Q: What does r2SCAN on r2SCAN+rVV10 geometries give for a surface Cu atom (bonded to 8 Cu, and to C of the adsorbate; 0.1 Å above the adsorbate-free surface's top heavy atom) beside intact adsorbed acetylacetone (enol) on clean Cu(100) (areal coverage of 0.99 per square nanometer)?
A: The Bader charge of Cu (ground state) is 0.10 e and the Bader charge of Cu (with the core hole, counting its charge) is 0.57 e.